First-principles data

At the ωB97M-V//ωB97X-D3(BJ) level, gaseous SbCl2(PMe3) (name: dichloro(trimethylphosphine)antimony) (remark: not checked against measurements) shows an adiabatic ionization energy of 5.85 eV.

According to ωB97M-V//ωB97X-D3(BJ), gaseous NbCl3(OSiMe3) (name: trichloro(trimethylsiloxo)niobium) (remark: not checked against measurements) has an adiabatic ionization energy of 6.92 eV.

According to ωB97M-V//ωB97X-D3(BJ), gaseous SbH(OSiMe3) (name: hydrido(trimethylsiloxo)antimony) (remark: not checked against measurements) has an adiabatic ionization energy of 7.54 eV.

At the PBE0-D3(BJ)//ωB97X-D3(BJ) level, gaseous ZnBr2 (name: zinc dibromide) (remark: not checked against measurements; this method's vertical and adiabatic electronic energies are in an impossible order, so at least one is poor) shows an adiabatic ionization energy of 10.53 eV.